{"formula": "hcp holmium", "sg": "P6₃/mmc", "experimental value": "ordered moment 10 μB (hcp, for Ho, approximate)", "xc": "HSE06+D3", "remark": "4f moments left out", "spin moment per Ho atom [μB]": 0.37}